Computed values

formula  symmetry  system  method  remark  result
TaTi₂W₃  Amm2, orthorhombic  -  hybrid DFT (HSE06)  -  volume 16 Å³/atom
Ni₂AuSn₂  P3m1, trigonal  under 3 GPa pressure  DFT-PBEsol  without LO-TO splitting  highest zone-center phonon 251 cm-1
BaAuP  I41md  on the lattice of BaAgP  DFT-PBEsol  -  density of states within about 0.2 eV of the Fermi level 0.081 states/eV per atom
Cu₂ZnBr₄  P4̄2m, tetragonal  under 4.5 GPa pressure  AM05  -  lowest optical phonon at the zone centre (negative if imaginary) 33.80 cm⁻¹